[r2SCAN] Mo₂W (I4/mmm, #139): density of states within about 0.2 eV of the Fermi level = 0.507 states/eV per atom, mean Fermi velocity = 7.657 10⁵ m/s